DD-r2SCAN gives a Re_Hf center in monoclinic HfO₂ (spin magnetic moments of 1 and 0 μB in charge states -4 and -5, respectively) (remark: an unsure charge correction; such barriers missed their lab check, and real ones can be far lower) a height of the crossing point above the initial-state minimum in the configuration coordinate diagram, electron capture at q = -4 of 0.00 eV and a Marcus-theory energy barrier to electron capture, initial charge -4 of 0.00 eV. DFT-r2SCAN predicts that a Rhᵢ center in β-Si₃N₄ (spin magnetic moments of 0 and 1 μB in charge states -1 and -2, respectively) (remark: one charge is never the lowest (negative U); such barriers missed their lab check, and real ones can be far lower) has a height of the crossing point above the initial-state minimum in the configuration coordinate diagram, electron capture at q = -1 of 0.14 eV. DFT-HSE06 predicts that a V_O center in InGaZnO₄ (P2/m, monoclinic) (ordered cation arrangement, at the O site with 1 Ga and 3 In nearest neighbours, mean distance 2.15 Å, net magnetization 0 μB in charge state +2 and 1 μB in charge state +1, metastable structure in charge state +1) (remark: one charge is never the lowest (negative U); from an extrapolated curve; such barriers missed their lab check, and real ones can be far lower) has a height of the crossing point above the initial-state minimum in the configuration coordinate diagram, electron capture at q = +2 of 0.11 eV, a Marcus-theory energy barrier to electron capture, initial charge +2 of 0.12 eV and a Marcus hole-capture barrier, q = +1 of 1.21 eV. DFT-r2SCAN predicts that interstitial Os in diamond cubic Si (Fd-3m) (net spin 1 μB at charge +1 and 2 μB at charge 0) (remark: from an extrapolated curve; such barriers missed their lab check, and real ones can be far lower) has a hole capture barrier Eb (classical, CCD, initial charge state q = 0) of 0.19 eV. HISS gives V_Ga-B_Ga in hexagonal GaN (spin magnetic moments of 2 and 1 μB in charge states -1 and -2, respectively) (remark: from an extrapolated curve; such barriers missed their lab check, and real ones can be far lower) a height of the crossing point above the initial-state minimum in the configuration coordinate diagram, electron capture at q = -1 of 0.37 eV and a hole capture barrier Eb (classical, CCD, initial charge state q = -2) of 1.03 eV. HISS gives V_Si-V_O in α-quartz SiO₂ (total spin moment of 0 μB in the 0 charge state and 1 μB in the -1 charge state, with a metastable structure in the -1 charge state) (remark: a lower electronic state was found; the carrier changes its orbital on the way; one vibration describes it poorly; from an extrapolated curve; such barriers missed their lab check, and real ones can be far lower) a height of the crossing point above the initial-state minimum in the configuration coordinate diagram, electron capture at q = 0 of 0.02 eV. HISS predicts that a Cu_Ga center in monoclinic Ga₂O₃ (6-fold O-coordinated Ga site, mean distance 2.00 Å, total magnetic moment 2 μB for q = 0 and 1 μB for q = -1) (remark: the host also self-traps holes; such barriers missed their lab check, and real ones can be far lower) has a hole capture barrier Eb (classical, CCD, initial charge state q = -1) of 0.45 eV and a Marcus hole-capture barrier, q = -1 of 0.33 eV. DFT-HSE06 gives a P_O center in periclase (MgO) (spin magnetic moments of 1 and 0 μB in charge states +4 and +3, respectively) (remark: it has rearranged away from the named sites; one charge is never the lowest (negative U); an unsure charge correction; such barriers missed their lab check, and real ones can be far lower) a hole capture barrier Eb (classical, CCD, initial charge state q = +3) of 0.00 eV and a Marcus hole-capture barrier, q = +3 of 0.00 eV. DFT-r2SCAN predicts that Ge on N's site in wurtzite AlN (P63mc) (net spin 1 μB at charge 0 and 0 μB at charge -1) (remark: from an extrapolated curve; such barriers missed their lab check, and real ones can be far lower) has a hole capture barrier Eb (classical, CCD, initial charge state q = -1) of 1.31 eV. DD-r2SCAN predicts that a Cr_Ge center in α-Ge (spin magnetic moments of 2 and 3 μB in charge states 0 and -1, respectively) (remark: may be a broken-symmetry spin state; the carrier changes its orbital on the way; from an extrapolated curve; such barriers missed their lab check, and real ones can be far lower) has a height of the crossing point above the initial-state minimum in the configuration coordinate diagram, electron capture at q = 0 of 0.11 eV and a hole capture barrier Eb (classical, CCD, initial charge state q = -1) of 0.15 eV. DFT-r2SCAN predicts that a Ni_C center in cubic diamond (C) (spin magnetic moments of 0 and 1 μB in charge states +2 and +1, respectively) (remark: the carrier changes its orbital on the way; such barriers missed their lab check, and real ones can be far lower) has a hole capture barrier Eb (classical, CCD, initial charge state q = +1) of 0.03 eV and a Marcus hole-capture barrier, q = +1 of 0.03 eV. DFT-r2SCAN predicts that P on O's site in bixbyite In2O3 (Ia-3) (net spin 1 μB at charge +2 and 0 μB at charge +1) (remark: it has rearranged away from the named sites; one charge is never the lowest (negative U); the host also self-traps holes; such barriers missed their lab check, and real ones can be far lower) has a hole capture barrier Eb (classical, CCD, initial charge state q = +1) of 0.02 eV and a Marcus hole-capture barrier, q = +1 of 0.01 eV. HISS predicts that a Siᵢ center in 4H-SiC (spin magnetic moments of 1 and 0 μB in charge states +3 and +2, respectively) (remark: one charge is never the lowest (negative U); such barriers missed their lab check, and real ones can be far lower) has a hole capture barrier Eb (classical, CCD, initial charge state q = +2) of 0.35 eV and a Marcus hole-capture barrier, q = +2 of 0.39 eV. HISS predicts that a V_Zr center in ordered Hf₀.₅Zr₀.₅O₂ (Pc, monoclinic) (total spin moment of 0 μB in the -2 charge state and 1 μB in the -3 charge state, with a metastable structure in the -3 charge state) (remark: a lower electronic state was found; one charge is never the lowest (negative U); one vibration describes it poorly; from an extrapolated curve; such barriers missed their lab check, and real ones can be far lower) has a height of the crossing point above the initial-state minimum in the configuration coordinate diagram, electron capture at q = -2 of 0.14 eV and a Marcus-theory energy barrier to electron capture, initial charge -2 of 0.01 eV. DFT-HSE06 predicts that a V_Si center in zinc-blende Si₀.₅Ge₀.₅ (F-43m, cubic) (chemically ordered alloy, total spin moment of 3 μ_B in the -1 charge state and 2 μ_B in the -2 charge state) (remark: the spin is unsure; such barriers missed their lab check, and real ones can be far lower) has a height of the crossing point above the initial-state minimum in the configuration coordinate diagram, electron capture at q = -1 of 0.13 eV, a Marcus-theory energy barrier to electron capture, initial charge -1 of 0.01 eV and a Marcus hole-capture barrier, q = -2 of 0.69 eV. DFT-r2SCAN predicts that a vacancy of Ga in zinc-blende GaAs (F-43m) (net spin 3 μB at charge 0 and 2 μB at charge -1) (remark: the spin is unsure; the carrier changes its orbital on the way; from an extrapolated curve; such barriers missed their lab check, and real ones can be far lower) has a height of the crossing point above the initial-state minimum in the configuration coordinate diagram, electron capture at q = 0 of 0.45 eV, a Marcus-theory energy barrier to electron capture, initial charge 0 of 0.63 eV, a hole capture barrier Eb (classical, CCD, initial charge state q = -1) of 0.03 eV and a Marcus hole-capture barrier, q = -1 of 0.04 eV.